Simulation summary

compound & case & method & remark & energy of reaction with all species adsorbed separately [eV] \\
\hline
the reaction Al(acac)Cl2* → Al(acac)Cl* + Cl* on Al-terminated NiAl(100) & acac: acetylacetonate & rev-vdW-DF2 & this method puts whole depositions too far uphill; an adsorbate has partly split & -0.20 \\